DFT results

r2SCAN+U predicts that Na13Ni7O20 in P-1, no. 2 has a formation energy of -1.27 eV/atom. r2SCAN+U+rVV10 predicts that Tl3VI6 in R3, no. 146 has a formation energy of -0.60 eV/atom. r2SCAN meta-GGA gives Hf2Ta3Ge3C in P6_3/mcm, no. 193 a formation energy of -0.56 eV/atom. DFT (PBEsol) predicts that Rb2LiAlF6 in Fm-3m, no. 225 has a formation energy of -3.19 eV/atom. r2SCAN meta-GGA gives SrCo2AsN in Cmcm, no. 63 a formation energy of -0.49 eV/atom. r2SCAN+rVV10 gives CsCaMgCl5 in C2/c a formation energy of -2.45 eV/atom. r2SCAN+rVV10 predicts that ScSeBr in Pmmn, no. 59 has a formation energy of -1.96 eV/atom. r2SCAN meta-GGA predicts that KCuFeF6 in Cc, no. 9 has a formation energy of -2.47 eV/atom. r2SCAN meta-GGA predicts that KMn2CuP2 in P4/nmm, no. 129 has a formation energy of -0.51 eV/atom. r2SCAN+rVV10 gives Co7O12 in R-3, no. 148 a formation energy of -1.25 eV/atom. r2SCAN+rVV10 gives Mn4FeCoAl2 in P-4m2, no. 115 a formation energy of -0.25 eV/atom. r2SCAN+rVV10 gives TlBiPo2 in R-3m, no. 166 a formation energy of -0.22 eV/atom.